bare Mo(110), surface Mo atom (bonded to 10 Mo, and to C of the adsorbate; level with the adsorbate-free surface's top heavy atom; one of 2 alike) beside the adsorbed product of the step InMe3 → InMe2* + Me*, coverage 0.89 per nm² by RPBE ΔSCF on r²SCAN+rVV10 geometries (remark: its lab check passed, but had no case like this; the product may have lower forms) => core-level Mo 3d5/2 binding energy (from the Fermi level, calibrated to one measured line) 227.72 eV, core-level Mo 3d5/2 binding-energy shift (relative to the substrate's own line) -0.18 eV